{"formula": "HfO2 in the polar orthorhombic Pca2_1 structure doped with Si at 6.25% of cation sites and containing uncompensated O vacancies at 1.56% of O sites", "case": "unstressed, one Hf30Si2O63 SQS, uniform polarization inversion, SA-type oxygen displacement across the cation planes, Pbcm structure on the path", "xc": "DFT (LDA)", "remark": "not checked against measurements", "barrier height for polarization switching [meV per formula unit]": 177.2, "ΔE between final and initial polarization states, E_final − E_initial, with dopants kept on their original sites [meV per formula unit]": 17.6, "spontaneous polarization P_s (half the switched charge along c) [μC cm⁻²]": 78.0}
{"formula": "polar orthorhombic (Pca21) ZrO2 with Y on 12.5% of the cation sites and Ta on 12.5% of the cation sites", "case": "stress-free, one quasi-random Zr24Y4Ta4O64 cell, lowest unconstrained path found for polarization reversal in 32 formula units", "xc": "DFT-r2SCAN", "remark": "not checked against measurements", "barrier height for polarization switching [meV per formula unit]": 14.6}
{"formula": "Hf0.5Zr0.5O2 in the polar orthorhombic Pca2_1 structure doped with Si at 3.12% of cation sites and containing uncompensated O vacancies at 1.56% of O sites", "case": "cell relaxed to zero stress, single Zr16Hf15SiO63 SQS, lowest-energy polarization inversion path found with no imposed uniformity, 32 f.u.", "xc": "HSE06 on r²SCAN+rVV10 geometries", "remark": "not checked against measurements; the saddle is unconfirmed; a path that begins at a vacancy wasn't tried", "barrier height for polarization switching [meV per formula unit]": 53.9}
{"formula": "polar orthorhombic (Pca21) HfO2 with Si on 3.12% of the cation sites and uncompensated vacancies on 1.56% of the O sites", "case": "stress-free, one quasi-random Hf31SiO63 cell, uniform polarization reversal with oxygen crossing the cation planes, through Pbcm", "xc": "DFT-r2SCAN", "remark": "not checked against measurements", "barrier height for polarization switching [meV per formula unit]": 186.1, "ΔE between final and initial polarization states, E_final − E_initial, with dopants kept on their original sites [meV per formula unit]": 4.8, "spontaneous polarization P_s (half the switched charge along c) [μC cm⁻²]": 74.4}
{"formula": "w-GaN:Y with Y at 8.33% of cation sites", "case": "zero external stress, single Ga44Y4N48 SQS cell, concerted ferroelectric switching via layered hexagonal geometry", "xc": "DFT-r2SCAN", "remark": "not checked against measurements", "barrier height for polarization switching [meV per formula unit]": 422.2, "ΔE between final and initial polarization states, E_final − E_initial, with dopants kept on their original sites [meV per formula unit]": 0.4}
{"formula": "polar orthorhombic (Pca21) Hf0.5Zr0.5O2 with In on 6.25% of the cation sites and Ta on 6.25% of the cation sites", "case": "stress-free, one quasi-random Hf14Zr14In2Ta2O64 cell, uniform polarization reversal with oxygen crossing the cation planes, through Pbcm", "xc": "DFT-r2SCAN", "remark": "not checked against measurements", "barrier height for polarization switching [meV per formula unit]": 156.9, "ΔE between final and initial polarization states, E_final − E_initial, with dopants kept on their original sites [meV per formula unit]": 0.9, "spontaneous polarization P_s (half the switched charge along c) [μC cm⁻²]": 69.2}
{"formula": "wurtzite AlN with B on 16.7% of the cation sites", "case": "stress-free, one quasi-random Al40B8N48 cell, uniform polarization reversal through the layered hexagonal structure", "xc": "DFT (LDA)", "remark": "not checked against measurements", "barrier height for polarization switching [meV per formula unit]": 291.5, "ΔE between final and initial polarization states, E_final − E_initial, with dopants kept on their original sites [meV per formula unit]": 1.2}
{"formula": "wurtzite Al0.75Sc0.25N with Ga on 16.7% of the cation sites", "case": "(0001) film at +2% biaxial strain, one quasi-random Al28Sc12Ga8N48 cell, uniform polarization reversal through the layered hexagonal structure", "xc": "r²SCAN+rVV10", "remark": "not checked against measurements", "barrier height for polarization switching [meV per formula unit]": 206.4, "ΔE between final and initial polarization states, E_final − E_initial, with dopants kept on their original sites [meV per formula unit]": 4.5}
{"formula": "ZrO2 (polar orthorhombic Pca2₁) doped with Sb on 6.25% of the cation sublattice and charge-balanced by vacancies on 1.56% of O sites", "case": "unstressed, one Zr30Sb2O63 SQS, uniform polarization inversion, SA-type oxygen displacement across the cation planes, Pbcm structure on the path", "xc": "HSE06 on r²SCAN+rVV10 geometries", "remark": "not checked against measurements", "barrier height for polarization switching [meV per formula unit]": 162.2}
{"formula": "Gd,Ta-codoped polar orthorhombic ZrO2 (Pca2₁) with 6.25% Gd and 6.25% Ta on the cation sites", "case": "cell relaxed to zero stress, single Zr28Gd2Ta2O64 SQS, lowest-energy polarization inversion path found with no imposed uniformity, 32 f.u.", "xc": "DFT-r2SCAN", "remark": "not checked against measurements; its saddle is one of uniform reversal", "barrier height for polarization switching [meV per formula unit]": 27.8}
{"formula": "w-AlN:Lu with Lu at 16.7% of cation sites", "case": "(0001) film, -2% biaxial strain, Al40Lu8N48 SQS cell, homogeneous polarization switching via the h-BN-like structure", "xc": "r²SCAN+rVV10", "remark": "not checked against measurements", "barrier height for polarization switching [meV per formula unit]": 536.3, "ΔE between final and initial polarization states, E_final − E_initial, with dopants kept on their original sites [meV per formula unit]": 4.2, "spontaneous polarization P_s (half the switched charge along c) [μC cm⁻²]": 132.6}
{"formula": "polar orthorhombic (Pca21) HfO2 with B on 6.25% of the cation sites and compensating vacancies on 1.56% of the O sites", "case": "stress-free, one quasi-random Hf30B2O63 cell, uniform polarization reversal with the polar and spacer layers swapping roles", "xc": "r²SCAN+rVV10", "remark": "not checked against measurements; the band's highest image may be no saddle; another path to the same state is lower", "barrier height for polarization switching [meV per formula unit]": 94.0}